| formula | symmetry | system | theory | remark | result |
|---|---|---|---|---|---|
| InBa$_2$O$_3$F | P4/nmm | +2% biaxial strain in the (001) plane | PET-OMAD-S (machine-learned potential) | - | energy relative to the unstrained structure 5.857 meV/atom; mean in-plane stress (negative in compression) 2.647 GPa |
| MgCu2SiS4 | I-42m | +2.25% biaxial strain in the (001) plane | LDA | - | energy relative to the unstrained structure 5.418 meV/atom; mean in-plane stress (negative in compression) 2.201 GPa |
| Bi4Se3O4 | Amm2 | -1.2% biaxial strain in the (010) plane | SevenNet-0 (machine-learned potential) | - | energy relative to the unstrained structure 1.797 meV/atom; mean in-plane stress (negative in compression) -1.197 GPa |
| GaCu$_2$BTe$_4$ | I-4 | +0.5% uniaxial strain along [100] | PBEsol | - | energy relative to the unstrained structure 0.114 meV/atom; uniaxial normal stress (compression negative) 0.307 GPa |
| cuprite cuprous oxide | - | -1.5% uniaxial strain along [110] | rigid-ion Morse (force field) | - | energy relative to the unstrained structure -0.918 meV/atom; uniaxial normal stress (compression negative) 1.290 GPa |
| CdCu$_2$GeSe$_3$Te | Cm | +1% uniaxial strain along [010] | vdW-DF3-opt2 | - | energy relative to the unstrained structure 0.352 meV/atom; uniaxial normal stress (compression negative) 0.543 GPa |
| ZnSr$_2$O$_3$ | Pnma | +2% biaxial strain in the (100) plane, other dimensions held | PBEsol | doubtful: two programs disagree under PBEsol | energy relative to the unstrained structure 7.084 meV/atom |
| indium monoxide (InO) | I4/mmm | +2% biaxial strain in the (001) plane | PET-OMAD-S+D3(BJ) (machine-learned potential) | - | energy relative to the unstrained structure 7.078 meV/atom; mean in-plane stress (negative in compression) 3.080 GPa |
| bismuth dioxide (BiO$_2$) | C2/c | +3% uniaxial strain along [001], other dimensions held | PBEsol | - | energy relative to the unstrained structure 6.295 meV/atom; uniaxial normal stress (compression negative) 4.652 GPa |
| BaAsF | Cmcm | +1% biaxial strain in the (001) plane | SG4 | - | energy relative to the unstrained structure 1.130 meV/atom; mean in-plane stress (negative in compression) 0.986 GPa |
| Na2LiRhCl6 | R3 | +1.6% uniaxial strain along [0001] | PBEsol | - | energy relative to the unstrained structure 0.357 meV/atom; uniaxial normal stress (compression negative) 0.302 GPa |
| Ni3AgAu2In6 | R-3 | +3% biaxial strain in the (0001) plane | PET-MAD-S 1.6 (machine-learned potential) | - | energy relative to the unstrained structure 13.95 meV/atom; mean in-plane stress (negative in compression) 3.599 GPa |
| Sn$_4$Rh$_4$CaSr | Cmmm | +1.5% uniaxial strain along [001] | PET-OMAD-S (machine-learned potential) | - | energy relative to the unstrained structure 1.448 meV/atom; uniaxial normal stress (compression negative) 1.406 GPa |
| Zn$_2$SnCdTe$_4$ | I-4 | -1.5% uniaxial strain along [001] | PBEsol | - | energy relative to the unstrained structure 0.364 meV/atom; uniaxial normal stress (compression negative) -0.230 GPa |
| Y2ScInN4 | Cmmm | +2.4% biaxial strain in the (001) plane | r2SCAN | - | energy relative to the unstrained structure 18.11 meV/atom; mean in-plane stress (negative in compression) 8.696 GPa |
| zinc aluminate spinel | - | -1.5% biaxial strain in the (001) plane, other dimensions held | PET-MAD-S 1.6 (machine-learned potential) | - | energy relative to the unstrained structure 5.991 meV/atom; mean in-plane stress (negative in compression) -7.007 GPa |
| Ga$_2$InP$_3$ | I-4m2 | +2.4% biaxial strain in the (001) plane | PBEsol | - | energy relative to the unstrained structure 8.592 meV/atom; mean in-plane stress (negative in compression) 2.631 GPa |
| lead(IV) sulfide (PbS$_2$) | I4/mcm | +3.6% uniaxial strain along [100] | SCAN+rVV10 | - | energy relative to the unstrained structure 3.701 meV/atom; uniaxial normal stress (compression negative) 1.405 GPa |
| Ag2Cu2TiTe4 | I-42m | +1.5% biaxial strain in the (001) plane, other dimensions held | PBEsol | - | energy relative to the unstrained structure 3.856 meV/atom; mean in-plane stress (negative in compression) 1.561 GPa |
| Zn$_3$S$_2$Te | I-4m2 | +1.2% biaxial strain in the (001) plane | PET-OMat-S (machine-learned potential) | - | energy relative to the unstrained structure 1.489 meV/atom; mean in-plane stress (negative in compression) 0.853 GPa |
| BeMgGe$_2$P$_4$ | I-4 | -3.6% biaxial strain in the (001) plane, other dimensions held | r2SCAN | - | energy relative to the unstrained structure 30.87 meV/atom; mean in-plane stress (negative in compression) -7.522 GPa |
| AuCuAl2Se4 | I-4 | +3.38% shear strain between [100] and [001] | SevenNet-0 (machine-learned potential) | - | energy relative to the unstrained structure 1.837 meV/atom; shear stress 0.744 GPa |
| CdRbClBr$_2$ | P2$_1$/m | +1.5% biaxial strain in the (001) plane | r2SCAN | - | energy relative to the unstrained structure 0.984 meV/atom; mean in-plane stress (negative in compression) 0.314 GPa |
| ordered Zn$_{0.5}$Cd$_{0.5}$At$_2$ | P222$_1$ | +1.8% shear strain between [010] and [001] | PBEsol | - | energy relative to the unstrained structure 0.377 meV/atom; shear stress 0.168 GPa |